Computed values

Q: What does r2SCAN+rVV10 give for ZnTe (zinc telluride)?
A: The energy released on reaction with solid magnesium is 0.99 eV per Mg atom and the first-step mass gain due to Mg uptake is 12.6 %.

Task: estimate the r²SCAN result for tetragonal PrRh2Si2 in I4/mmm.
Answer: energy released on reaction with solid magnesium 0.01 eV per Mg atom and first-step mass gain due to Mg uptake 53.0 %

Task: estimate the r2SCAN+rVV10 result for InAs (indium arsenide).
Answer: energy released on reaction with solid magnesium 0.82 eV per Mg atom and first-step mass gain due to Mg uptake 19.2 %

Task: estimate the r²SCAN result for delta-MoN in P63mc (remark: the crystal is unstable).
Answer: energy released on reaction with solid magnesium 2.21 eV per Mg atom